Q: What does ωB97M-V//ωB97X-D3(BJ) give for the gas-phase dissociative electron attachment e⁻ + W(vinyl)F5 → WF5 + C2H3⁻ (remark: not checked against measurements)?
A: The minimum energy thermochemically required for the reaction at 0 K is 1.59 eV.

Q: What does r2SCAN meta-GGA give for an O atom (bonded to 1 In, 1 Ga and 1 Zn; 2.56 Å from the defect) at interstitial H (charge -1; as a hydroxyl; nearest metals Ga at 2.6 Å, In at 2.7 Å, In at 2.7 Å, In at 2.9 Å and Zn at 3.0 Å) in low-density amorphous structure of InGaZnO4 at 5.24 grams per cubic centimetre (remark: such values missed their lab check; a learned potential made the glass; metals trap two of the electrons, and in HSE06 such forms are almost never as stable as charge +1; includes a lasting rearrangement of the glass)?
A: The ¹⁷O quadrupole coupling C_Q (eQV_zz/h) is 4.59 MHz and the quadrupolar asymmetry parameter ηQ is 0.66.

Q: What does r2SCAN meta-GGA give for the point defect W_Hf in monoclinic hafnium oxide (lowest-energy configuration for each charge state) (remark: the supercell may bias an open shell's anisotropy; not checked against measurements)?
A: The biaxial strain coefficient of the formation energy, (001) plane, tensile strain positive, charge state q = 0 is 35 meV/% and the dE_f/dε (uniaxial stress ∥ [100], tensile ε > 0, q = 0) is 5 meV/%.

Q: What does LAK on r2SCAN geometries give for a Zn atom (bonded to 4 O; to 3 O without the defect; 3.26 Å from the defect) at an O vacancy (charge 0; the missing O was bonded to 1 Ga and 2 Zn; nearest metals Zn at 1.3 Å, Ga at 1.8 Å, Zn at 2.8 Å, Ga at 3.0 Å and Zn at 3.1 Å) in amorphous Ga-Zn oxide (Ga:Zn = 2:1) (remark: such values missed their lab check; a learned potential made the glass; includes a lasting rearrangement of the glass)?
A: The ⁶⁷Zn quadrupolar coupling constant C_Q is 19.0 MHz.

Q: What does harmonic transition-state theory on optB88-vdW//rev-vdW-DF2 give for the elementary step MoOCl4* + * → MoOCl3* + Cl* on Mo5Si3(110) with Si termination (remark: the same calculation in rev-vdW-DF2 missed its lab check on barriers; it probably has a faster way to split)?
A: The base-10 logarithm of the forward reaction rate constant in s⁻¹ at 200 °C is 12.1, the base-10 logarithm of the forward reaction rate constant in s⁻¹ at 300 °C is 12.3, the base-10 logarithm of the forward reaction rate constant in s⁻¹ at 400 °C is 12.4 and the log10 of the reaction probability per gas-surface collision at 300 °C is 0.0.

Task: estimate the transition-state theory on r2SCAN+rVV10 result for the reaction Si-CH3 + HBr → Si-Br + CH4 of one molecule with one Si-CH3 bond in a-SiCN:H with 39 at.% H (modeled as Si36N22C28H54) (single typical site: bond length 1.86 Å, Si under attack with 2 N and 2 C neighbors, departing C with 3 H and 1 Si neighbors and angles to the bond of 110°, 111° and 112°) (remark: not checked against measurements; the glass is a bond-switching model; no tunnelling or back reaction).
Answer: log10 of the pre-exponential factor in s⁻¹ at 900 °C, including the zero-point contribution 13.3

Q: What does rev-vdW-DF2 give for the elementary step CNH2* → NH2* + C* on the Al-terminated (110) surface of γ-phase TiAl (remark: not checked against measurements)?
A: The reaction energy at infinite separation of the adsorbed species is -0.71 eV.

Task: estimate the a mean-field microkinetic model on RPBE//rev-vdW-DF2 (worse than guessing on published processes) result for thermal ALD of RuAl on Al-terminated RuAl(100) from Ru(acac)2(CO)2, then Al(N(CH3)2)3, then H2 (doses: 10 Pa for 2 s then 100 Pa for 10 s then 100 Pa for 10 s, with 5 s purges, acac: acetylacetonate) (remark: this model missed its lab check; the model has no sink for the precursor's carbon, so any that stays limits growth; saturation is unsure, as dense layers rebuild the surface; no growth of RuAl, with solid Al2O3 favoured; that may be false, as this functional puts deposition too far uphill; the co-reactant alone keeps depositing its own metal).
Answer: net Al growth per cycle at 200 °C 0.00 atoms/nm², net Ru growth per cycle at 200 °C 0.00 atoms/nm², net Al growth per cycle at 300 °C 0.00 atoms/nm² and net Ru growth per cycle at 300 °C 0.00 atoms/nm²